Simulation summary

[DFT-PBEsol] Eu2PtCuAl4 [Amm2]: polycrystalline longitudinal sound velocity = 4.077 km s⁻¹, transverse elastic wave velocity in the polycrystal = 2.337 km s⁻¹, θD from the mean sound velocity = 286.5 K
[MACE-MPA-0 (machine-learned potential)] monoclinic La2Si2O7 [C2/m] (remark: without LO-TO splitting): highest phonon wavenumber at q = 0 (without LO–TO splitting) = 991 cm-1
[DFT (LDA)] NiPt5Zn4 [P4/mmm]: magnetic moment = 0.1 μB per atom
[SevenNet-0 (machine-learned potential)] hexagonal barium nickel oxide BaNi4O7 [P6_3/m]: elastic modulus C44 = 28.98 GPa, Poisson's ratio (Hill) = 0.341, polycrystalline longitudinal sound velocity = 4.545 km s⁻¹, transverse elastic wave velocity in the polycrystal = 2.233 km s⁻¹, θD from the mean sound velocity = 320.8 K
[DFT (LDA)] monoclinic scandium silver bismuth sulfide ScAg2BiS4 [P2/m] (remark: doubtful: it includes the strain energy of another functional's geometry): formation energy per atom = -0.8 eV atom⁻¹
[DFT-PBEsol] monoclinic cobalt telluride Co5Te8 [C2/m]: magnetic moment = 0.1 μB per atom
[DFT-PBEsol] monoclinic Al3SiCP2N [Pm], ordered Pm structure with 46% unlike-atom pairs: atomic volume = 14 Å³ per atom
[GW (G₀W₀@HSE06)] orthorhombic indium gallium arsenide In2Ga3As5 [Imm2], (001) in-plane biaxial strain of +2%: calculated lowest direct bandgap = 0.750 eV [experimental value: Ga0.6In0.4As (alloy, F-43m): band gap = 0.9 eV (polycrystal, direct, n-type, extrapolated to 0 K, optical absorption)]